With r²SCAN, we obtain for Cd3HgMgSe5 (Cm) a mean bond length at the Mg site for 4-fold coordination of 2.583 angstrom.

Calculations on Be2Mg2ZnO5 (Imm2) with GGA-PBEsol yield a mean bond length at the Mg site for 4-fold coordination of 1.950 angstrom.

With GGA-PBEsol, we obtain for MgZnSi2O6 (I222) a mean bond length at the Mg site for 4-fold coordination of 1.933 angstrom.

With GGA-PBE, we obtain for MgZn3Si4N8 (P1) a mean bond length at the Mg site for 4-fold coordination of 2.088 angstrom.

With GGA-PBEsol, we obtain for Mg2Zn3O5 (Cm) a mean bond length at the Mg site for 4-fold coordination of 1.969 angstrom.

Calculations on CdMg2ZnS2Se2 (Cmm2) with GGA-PBEsol yield a mean bond length at the Mg site for 4-fold coordination of 2.503 angstrom.

With GGA-PBE, we obtain for CdMg4O5 (Cm) a mean bond length at the Mg site for 4-fold coordination of 2.001 angstrom.

With GGA-PBEsol, we obtain for MgCdZn3O5 (Cm) a mean bond length at the Mg site for 4-fold coordination of 1.972 angstrom and a mean bond length at the Cd site for 4-fold coordination of 2.186 angstrom.